crystal	symmetry	functional	ρ [g cm⁻³]	ΔE vs. competing phases [meV atom⁻¹]	cohesion energy [eV/atom]
Y2Th5O13	R3m	r2SCAN meta-GGA	8.60	63	7.79